Simulation summary

At the rev-vdW-DF2//r2SCAN+rVV10 level, BuSH adsorbed on bare monoclinic ZrO2(-111) (0.75 intact molecules per nm²) (remark: not checked against measurements; at best metastable, as a reacted form is lower in r2SCAN+rVV10) shows an energy of adsorption, negative when adsorption is favorable of -1.11 eV.
According to optB88-vdW//rev-vdW-DF2, SiH4 adsorbed on Ru(0001) precovered with 11.8 F per nm² (1.02 nm² cell) (remark: the same calculation in rev-vdW-DF2 missed its lab check on clean surfaces) has an E_ad (negative = bound) of -0.82 eV.
According to RPBE//rev-vdW-DF2, MoOBr adsorbed on Si-terminated Mo3Si(110) precovered with 8.9 O per nm² (1.35 nm² cell) (remark: the same calculation in rev-vdW-DF2 missed its lab check on clean surfaces; the surface itself rearranges; the layer has a lower arrangement that the search missed) has an E_ad (negative = bound) of -3.48 eV.
At the r2SCAN+rVV10//rev-vdW-DF2 level, H2 adsorbed on Al-terminated γ-TiAl(110) precovered with 13.9 N per nm² (supercell area of 1.37 nm²) (remark: the same calculation in rev-vdW-DF2 missed its lab check on clean surfaces; the surface itself rearranges; the layer rearranges into a lower form than its reference; an adsorbed state may be short-lived; the layer has a lower arrangement that the search missed; may include a further rebuilding of the surface; the slab's lower magnetic state isn't used) shows an E_ad (negative = bound) of -0.28 eV and a change in adsorption energy relative to the clean surface (positive = weaker binding) of -0.24 eV.
At the r2SCAN+rVV10//rev-vdW-DF2 level, SiH3N(CH3)2 adsorbed on Co/Si-terminated CoSi(100) precovered with 3.2 Me-amd per nm² (1.56 nm² cell, Me-amd: N,N'-dimethylacetamidinate) (remark: the same calculation in rev-vdW-DF2 missed its lab check on clean surfaces; it may split as it lands; the layer has a lower arrangement that the search missed; the slab's lower magnetic state isn't used) shows an E_ad (negative = bound) of -0.82 eV.
At the r2SCAN+rVV10 level, SiHMe3 adsorbed on bare hexagonal La2O3(0001) (0.83 intact molecules per nm²) (remark: not checked against measurements; at best metastable, as a reacted form is lower in r2SCAN+rVV10) shows an energy of adsorption, negative when adsorption is favorable of -0.51 eV.
At the r2SCAN+rVV10//rev-vdW-DF2 level, MoO2Br2 on B-precovered Mo(321) (16.2 B/nm²) (supercell area of 1.11 nm²) (remark: the same calculation in rev-vdW-DF2 missed its lab check on clean surfaces; it may split as it lands; the search may have missed a lower arrangement of the layer) shows an E_ad (negative = bound) of -3.66 eV.
According to RPBE//rev-vdW-DF2, Ta(CH3)3Cl2 on Al-terminated Al3Ta(110) with 17.2 preadsorbed Al atoms per nm² (supercell area of 1.4 nm²) (remark: the same calculation in rev-vdW-DF2 missed its lab check on clean surfaces) has an E_ad (negative = bound) of 0.27 eV.